Computed values

[PBEsol on HSE06 geometries] Ge, phosphorus-bismuth pair (P_Ge–Bi_Ge), at the measured lattice, charge +1, spin 1/2, about Cs symmetry, nucleus: Bi with 3 Ge at 2.70 Å and 1 P at 2.76 Å, part of the defect, 2.76 Å from the atom with the most spin (remark: this charge is never the stable one; the isotropic part lacks core polarization): isotropic ²⁰⁹Bi hyperfine coupling a = 4647 MHz, axial ²⁰⁹Bi hyperfine coupling b (A∥ = a + 2b) = 63.5 MHz